Calculated properties

Q: What does GGA-PBE give for HfS3 [P21/m] (remark: doubtful: it includes the strain energy of another functional's geometry)?
A: The formation energy per atom is -1.25 eV/atom.

Q: What does GGA-PBEsol give for a (010)-oriented TiGeO4 surface [Cmmm] (9.6 Å thin film)?
A: The calculated direct band gap is 0.775 eV.

Q: What does r2SCAN+rVV10 give for a neutral Re interstitial in Re3MoO12 [P4/mmm] (32-atom cell, from the pure elements) (remark: doubtful: it includes the strain energy of another functional's geometry)?
A: The formation enthalpy is 2.69 eV.

Q: What does GGA-PBEsol give for a (100)-oriented CdZn4Se5 surface [I-4m2] (6.1 Å thin film)?
A: The electron affinity is 3.87 eV.